r2SCAN with HSE06 band edges predicts that $\mathrm{Si_{V}}$ in V$_3$LaO$_9$ (space group P2$_1$/m, no. 11) (site 2e at 0.74 0.25 0.35) has an ε(+1/0) − E$_v$ of 1.04 eV, an E$_c$ − ε(+1/0) of 3.16 eV, an ε(0/−1) − E$_v$ of 1.41 eV and an E$_c$ − ε(0/−1) of 2.80 eV.

r2SCAN with HSE06 band edges predicts that $\mathrm{Li_{Sr}}$ in SrLi$_2$GeS$_4$ (space group I-42m, no. 121) has a ZPL (e⁻ capture at q = 0) of 2.78 eV, a relaxation energy E$_{rel}$ (electron capture, initial charge 0) of 0.62 eV, a ⟨ħω⟩ (e⁻ capture, initial q = 0) of 34 meV, a Huang–Rhys factor (lower bound) for electron capture in the 0 charge state of 18.2, a configuration-coordinate crossing-point barrier for electron capture by the 0 charge state of 1.87 eV and a vertical emission energy for radiative electron capture by the 0 state of 2.16 eV.